Computed values

Compound & Space group & Functional & Density [g/cm³] & Energy above competing phases [meV/atom] & Cohesive energy [eV/atom] & States at Fermi level [per eV per atom] \\
\hline
CaSc$_4$O$_6$ & Cmcm, orthorhombic & DFT (r2SCAN) & 4.11 & 50 & 6.67 & 0.32 \\
FeCo$_5$Ga$_2$ & I4/mmm, tetragonal & r2SCAN+rVV10 & 8.88 & 41 & 4.62 & 0.38 \\